First-principles data

[r2SCAN+rVV10] monoclinic Bi₂TaNbO₈ (space group C2): theoretical density = 8.72 g/cc, energy above the lowest-energy combination of other phases = 22 meV/atom, atomization energy per atom = 5.98 eV per atom
[r²SCAN] hexagonal disilver oxide (space group P-3m1): theoretical density = 9.02 g/cc, energy above the lowest-energy combination of other phases = 94 meV/atom, atomization energy per atom = 2.91 eV per atom, density of states at the Fermi energy = 0.46 per eV per atom; vs expt.: Ag2O (Pn-3m): density 7.1 g/cm³ (293 to 298 K), cohesive energy 849.32 kJ/mol (enthalpy of atomisation at 298.15 K)
[r²SCAN] beta-tin germanium: theoretical density = 6.46 g/cc, atomization energy per atom = 3.52 eV per atom, density of states at the Fermi energy = 0.356 per eV per atom; vs expt.: Ge (Fd-3m): cohesive energy 3.9 eV per atom (approximate value); Ge (diamond, Fd-3m): density 5.32 g/cm³ (298 K)
[r²SCAN] rhombohedral Pd₃TlPbS₂ (space group R-3m): theoretical density = 9.21 g/cc, energy above the lowest-energy combination of other phases = 3 meV/atom, atomization energy per atom = 3.76 eV per atom, density of states at the Fermi energy = 0.63 per eV per atom
[r²SCAN] cubic cadmium thioindate (space group Fd-3m): theoretical density = 4.80 g/cc, energy above the lowest-energy combination of other phases = -35 meV/atom, atomization energy per atom = 3.34 eV per atom; vs expt.: density 4.85 g/cm³ (cadmoindite)
[r2SCAN+U] tetragonal Li₇Mn₂O₂F₇ (space group I4/mmm): theoretical density = 3.31 g/cc, energy above the lowest-energy combination of other phases = 41 meV/atom
[r²SCAN] weberite-type La₃TaO₇: theoretical density = 7.14 g/cc, energy above the lowest-energy combination of other phases = -52 meV/atom, atomization energy per atom = 7.25 eV per atom
[r²SCAN] triclinic V₄MoO₁₃ (space group P1), spin-unpolarized: theoretical density = 3.60 g/cc, atomization energy per atom = 5.77 eV per atom